crystal; space group; case; method; remark; anisotropic component (A∥ − A_iso)/2 of the ⁹¹Zr hyperfine tensor [MHz]
monoclinic ZrO2; P21/c; Mg on Zr's site next to Si on Zr's site, charge -1, spin 1/2, about C1 symmetry, nucleus: Zr with 7 O at 2.09 to 2.19 Å, 2.09 Å from the atom with the most spin; PBEsol on HSE06 geometries; "this charge is never the stable one; the isotropic part lacks core polarization"; 0.26